double perovskite Ba2InSbO6 was studied in r²SCAN, where its atomic volume equals 14.2 Å³ per atom.